Simulation summary

When the gas-phase electron-impact dissociative ionization e + Ba(OH)$_2$ → Ba(OH)⁺ + OH + 2e is calculated with B2GP-PLYP-D3(BJ)//ωB97X-D3(BJ) (remark: not checked against measurements), the reaction threshold energy from thermochemistry at 0 K is 8.97 eV.
We ran B2GP-PLYP-D3(BJ)//ωB97X-D3(BJ) on the gas-phase dissociative electron attachment e⁻ + BEtCl → BCl + C2H5⁻ (remark: not checked against measurements) and found that its reaction threshold energy from thermochemistry at 0 K is 3.02 eV.
We ran ωB97M-V//ωB97X-D3(BJ) on the gas-phase dissociative ionization e⁻ + Si(GeH3)(OMe)3 → Si(OMe)3 + GeH3⁺ + 2 e⁻ (remark: not checked against measurements) and found that its reaction threshold energy from thermochemistry at 0 K is 11.23 eV.
When the gas-phase dissociative ionization e⁻ + TiCl2(NEtMe) → TiCl(NEtMe) + Cl⁺ + 2 e⁻ is calculated with B2GP-PLYP-D3(BJ)//ωB97X-D3(BJ) (remark: not checked against measurements), the reaction threshold energy from thermochemistry at 0 K is 17.82 eV.